Crystal  Functional  Remark  Result
bilayer with BiOCl on top of BiClTe  r²SCAN+rVV10 with HSE06 band edges  this method failed a lab check: barrier for holes  valence band offset (BiClTe relative to BiOCl) 2.22 eV
bilayer with MgI₂ on top of PdS₂  r²SCAN+rVV10 with HSE06 band edges  this method failed a lab check: barrier for holes  valence band offset (PdS₂ relative to MgI₂) 0.572 eV
bilayer with GeS on top of SnS₂  r²SCAN+rVV10 with HSE06 band edges  this method failed a lab check: barrier for holes  valence band offset (SnS₂ relative to GeS) -1.77 eV
bilayer with SnSe₂ on top of MoSe₂  r²SCAN+rVV10 with HSE06 band edges  this method failed a lab check: barrier for holes  valence band offset (MoSe₂ relative to SnSe₂) 0.866 eV
BiI3 on SnS  r²SCAN+rVV10 with HSE06 band edges  this method failed a lab check: barrier for holes  valence band offset (SnS relative to BiI₃) 1.67 eV
bilayer with PdS₂ on top of ZrS₂  r²SCAN+rVV10 with HSE06 band edges  this method failed a lab check: barrier for holes  valence band offset (ZrS₂ relative to PdS₂) -0.715 eV
bilayer with MoTe₂ on top of ZrSSe  r²SCAN+rVV10 with HSE06 band edges  unreliable, as it has next to no gap; this method failed a lab check: barrier for holes  valence band offset (ZrSSe relative to MoTe₂) -1.10 eV
bilayer with Ca(OH)₂ on top of HgI₂  r²SCAN+rVV10 with HSE06 band edges  this method failed a lab check: barrier for holes  valence band offset (HgI₂ relative to Ca(OH)₂) -0.341 eV
bilayer with YOI on top of phosphorene  r²SCAN+rVV10 with HSE06 band edges  this method failed a lab check: barrier for holes  valence band offset (phosphorene relative to YOI) 1.49 eV
bilayer with PtSeTe on top of SnSe₂  r²SCAN+rVV10 with HSE06 band edges  unreliable, as it has next to no gap; this method failed a lab check: barrier for holes  valence band offset (SnSe₂ relative to PtSeTe) -1.35 eV
bilayer with MoSeTe on top of MoS₂  r²SCAN+rVV10 with HSE06 band edges  this method failed a lab check: barrier for holes  valence band offset (MoS₂ relative to MoSeTe) -1.16 eV
bilayer with PtSe₂ on top of MoTeS  r²SCAN+rVV10 with HSE06 band edges  this method failed a lab check: barrier for holes  valence band offset (MoTeS relative to PtSe₂) -0.337 eV